Simulation summary

When C54-TiSi2(001), restructured from the clean surface, after adsorbing 23.0 O per nm² (1.57 nm² surface cell) is calculated with r2SCAN+rVV10 (remark: a rebuilt layer, which a real surface needn't reach), the mean net Bader charge before modification, lifted surface Si atoms bonded to 4 added O atoms is -0.68 e, the average Bader charge after modification on lifted surface Si bonded to 4 added O is 3.33 e, the Si–Ti bond length before modification, averaged over the intact back bonds of raised surface Si bonded to 4 added O is 2.698 Å and the average post-modification Si–Ti bond distance over the unbroken backbonds of lifted surface Si coordinated to 4 added O is 2.583 Å.